DFT results

* adlayer of Cp on Si-terminated NbSi₂(10-12), supercell area of 1.53 nm²: RPBE//rev-vdW-DF2 (remark: not checked against measurements) integral formation energy per adsorbate at 0.7 nm⁻², CH₄(g)/H₂(g) references 6.54 eV, integral formation energy per adsorbate at 1.3 nm⁻², CH₄(g)/H₂(g) references 6.65 eV, integral formation energy per adsorbate at 2.0 nm⁻², CH₄(g)/H₂(g) references 6.81 eV, integral formation energy per adsorbate at 2.6 nm⁻², CH₄(g)/H₂(g) references 6.87 eV, integral formation energy per adsorbate at 3.3 nm⁻², CH₄(g)/H₂(g) references 6.99 eV, integral formation energy per adsorbate at 3.9 nm⁻², CH₄(g)/H₂(g) references 7.11 eV
* reaction C6H6* → cyclo[CCHCHCHCHCH]* + H* on Ru/Si-terminated CsCl-type RuSi(110): optB88-vdW//rev-vdW-DF2 (remark: the same calculation in rev-vdW-DF2 missed its lab check; the barrier may be too low, as DFT didn't follow the whole path) Ea from the adsorbed reactant 1.11 eV, Ea,app (from the gas-phase reactant) 0.47 eV
* a-In–Ga–Zn–O with cation ratio In:Ga:Zn = 1:3:6, O atom (bonded to 2 Ga and 2 Zn; to 2 Ga and 1 Zn without the defect; 2.48 Å from the defect) at interstitial H (charge -1; as H on metal; nearest metals Ga at 1.7 Å, Zn at 1.8 Å, Ga at 2.2 Å, Ga at 2.6 Å and In at 3.5 Å): r2SCAN (remark: not checked against measurements; a learned potential made the glass; usually not the lowest form at this charge; without the cell's charged background, about 0.2 eV higher per unit of positive charge; with the core hole its sign may differ) O 1s BE shift (initial state only) vs. mean O BE of the defect-free film -0.56 eV, defect-induced initial-state shift in the O 1s binding energy of the same atom -0.21 eV
* monoclinic InGaZnO₄ (IGZO) (P2/m, no. 10), Al_Zn-V_Zn, Ga and Zn ordered in rows, charge -1, atom: O with 1 Al at 1.82 Å and 2 Ga at 1.93 to 1.94 Å, 1.8 Å from the defect: r²SCAN ΔSCF (remark: such values missed their lab check) O 1s core-level shift relative to the same site in the perfect crystal -0.34 eV, ΔEB(O 1s) relative to the perfect-crystal O site average -0.07 eV, initial-state component of the oxygen 1s XPS chemical shift, referenced to the same crystallographic site in the defect-free host -0.61 eV, final-state contribution to the O 1s core-level shift relative to the same site in the perfect crystal 0.27 eV
* gas-phase ligand exchange Cu(Me-amd) + Zn(C2H5)2 → Cu(C2H5) + Zn(Me-amd)(C2H5), Me-amd: N,N'-dimethylacetamidinate: ωB97M-V//ωB97X-D3(BJ) (remark: not checked against measurements) ΔH of reaction at 298 K -28.5 kJ mol⁻¹, reaction Gibbs energy ΔrG at 100 °C and 1 bar -25.4 kJ mol⁻¹, reaction Gibbs energy ΔrG at 200 °C and 1 bar -24.3 kJ mol⁻¹, reaction Gibbs energy ΔrG at 300 °C and 1 bar -23.2 kJ mol⁻¹, reaction Gibbs energy ΔrG at 400 °C and 1 bar -22.1 kJ mol⁻¹
* tin cluster (n = 3) on a bare AlN(10-10) substrate, lowest-energy flat-lying configuration: r²SCAN+rVV10 shortest Sn-Sn distance in the cluster 2.92 Å, d_min(N_surf) 2.25 Å, total Bader charge of the cluster 0.08 e, net Hirshfeld spin moment of the cluster 0.0 μB, binding energy of the cluster to the surface, relative to the free cluster in the same frozen geometry (positive if bound) 5.44 eV
* the gas-phase reaction IrCp(cod) + NH3 → Ir(NH2)(cod) + CpH, cod: 1,5-cyclooctadiene: transition-state theory on PBE0-D3(BJ)//ωB97M-V (remark: not checked against measurements; the saddle lies below the separated products; a species has a lower, rearranged form; the barrier from the reactants' complex may be much higher) log10 of the pseudo-first-order rate coefficient (s⁻¹) at 200 °C under 100 Pa of the co-reactant -15.8, log10 of the pseudo-first-order rate coefficient (s⁻¹) at 300 °C under 100 Pa of the co-reactant -11.5, log10 of the pseudo-first-order rate coefficient (s⁻¹) at 400 °C under 100 Pa of the co-reactant -8.5
* wurtzite GaN containing 16.7 at.% yttrium relative to total cations, (0001) film, in-plane biaxial strain +1%, a single quasi-random Ga₄₀Y₈N₄₈ configuration, best (lowest) unconstrained path found for reversing P in 48 f.u.: HSE06 on r²SCAN+rVV10 geometries calculated E_gap (at the transition state) 2.81 eV
* gas-phase reaction Sn(tBu)Cl3 → SnHCl3 + Me2C=CH2: transition-state theory on CCSD(T)//PBE0-D3(BJ) (remark: not checked against measurements) log10 of the high-pressure-limit unimolecular rate constant k∞ in s⁻¹ at 200 °C -22.5, log10 of the high-pressure-limit unimolecular rate constant k∞ in s⁻¹ at 300 °C -16.2, log10 of the high-pressure-limit unimolecular rate constant k∞ in s⁻¹ at 400 °C -11.7
* gas-phase dissociative electron attachment e⁻ + PH2(OSiMe3) → PH(OSiMe3) + H⁻: B2GP-PLYP-D3(BJ)//ωB97X-D3(BJ) (remark: not checked against measurements) 0 K thermochemical threshold energy 2.64 eV
* Cu (111), bare, tricarbonyl(trimethylenemethane)ruthenium adsorbed on a full inhibitor layer of diethyl sulfide (bound by Et2S → C4H9S* + ½ H2; 2.7 per nm²), less one molecule per cell,, surface cell area 1.48 nm²: optB88-vdW//r²SCAN+rVV10 (remark: not checked against measurements; the inhibitors move aside, over an unknown barrier) ΔE_ads for the molecularly adsorbed state (negative = stable) -0.27 eV
* InP (indium phosphide): HSE06 (partly with r²SCAN force constants) + Boltzmann transport (3- and 4-phonon and isotope scattering) (remark: only informally compared with measurements) κL (300 K, boundary MFP 20 nm) 5.16 W m⁻¹ K⁻¹, κL (300 K, boundary MFP 100 nm) 14.8 W m⁻¹ K⁻¹, κL (300 K, boundary MFP 1000 nm) 39.8 W m⁻¹ K⁻¹
* the gas-phase dissociative ionization e⁻ + SiHClBr2 → SiHBr2⁺ + Cl + 2 e⁻: ωB97M-V//ωB97X-D3(BJ) (remark: not checked against measurements) 0 K thermochemical threshold energy 12.23 eV
* surface step AlH₃* + NiCl₂* → AlH₃Cl* + NiCl* on the Al/Ni-terminated (110) face of NiAl: harmonic transition-state theory on optB88-vdW//rev-vdW-DF2 (remark: the same calculation in rev-vdW-DF2 missed its lab check on barriers; the saddle has no imaginary mode on a rigid slab; close to its periodic image, so may depend on the cell's size; the saddle is only one stage's, and another may be higher; DFT didn't follow the whole path) log10(kf/s⁻¹) at 200 °C, per site at unit coverages 10.9, log10(kf/s⁻¹) at 300 °C, per site at unit coverages 11.3, log10(kf/s⁻¹) at 400 °C, per site at unit coverages 11.6, log10 of the backward rate constant in site⁻¹ s⁻¹ at 300 °C and unit coverages 7.8
* single Mo adatom on W(110) with 0.25 ML Zn substituted into the top layer: r²SCAN+rVV10 (remark: this method missed its lab check on metal adatoms; the added element's arrangement is assumed) adsorption energy relative to the free atom (negative = bound) -5.139 eV
* amorphous form of Ga₂O₃, O atom (bonded to 3 Ga at 1.85 to 1.97 Å), quenched sample no. 3, free of defects: LAK on r²SCAN geometries (remark: such values missed their lab check; a learned potential made the glass) NQCC C_Q for ¹⁷O 5.64 MHz